First-principles data

crystal  system  functional  remark  result
free-standing Hf0.5Zr0.5O2 slab (parent phase: polar orthorhombic Pca21, orientation: (011), cation layers: 12)  polar axis along c, alternating Hf and Zr planes, 1 OH⁻ adsorbed on the positive surface and 1 H⁺ on the negative surface per 37 Å² cell  r2SCAN+rVV10  not checked against measurements  mean bond length of O bound to 2 cations (at the polarization's positive face) 1.98 Å; mean Bader charge of O bound to 2 cations (at the polarization's positive face) -1.25 e; mean bond length of O bound to 3 cations (at the polarization's positive face) 2.10 Å; mean Bader charge of O bound to 3 cations (at the polarization's positive face) -1.30 e; mean bond length of OH bound to 1 cation (at the polarization's positive face) 1.93 Å; mean Bader charge of OH bound to 1 cation (at the polarization's positive face) -0.63 e
isolated HfO2(101) slab of 6 cation layers cleaved from the bulk polar orthorhombic Pmn21 phase  indexed on a 3.4 × 5.1 × 3.8 Å cell, 1×2 cell, with 1 × (O²⁻ added on the positive face and O²⁻ taken off on the negative face) per 52 Å² cell  r2SCAN+rVV10  not checked against measurements; it may have no barrier to the lower form; only metastable  mean bond length of O bound to 2 cations (at the polarization's positive face) 1.98 Å; mean Bader charge of O bound to 2 cations (at the polarization's positive face) -1.24 e; mean bond length of O bound to 3 cations (at the polarization's positive face) 2.18 Å; mean Bader charge of O bound to 3 cations (at the polarization's positive face) -1.32 e
free-standing ZrO2 slab (parent phase: polar orthorhombic Pca21, orientation: (101), cation layers: 8)  polar direction c, strained -1.5% along both in-plane directions, compensating ions added per 36 Å² cell: 1 OH⁻ on the positive side, 1 H⁺ on the negative side  r2SCAN+rVV10  not checked against measurements  mean bond length of O bound to 2 cations (at the polarization's positive face) 2.02 Å; mean Bader charge of O bound to 2 cations (at the polarization's positive face) -1.27 e; mean bond length of O bound to 3 cations (at the polarization's positive face) 2.19 Å; mean Bader charge of O bound to 3 cations (at the polarization's positive face) -1.33 e; mean bond length of OH bound to 2 cations (at the polarization's positive face) 2.23 Å; mean Bader charge of OH bound to 2 cations (at the polarization's positive face) -0.70 e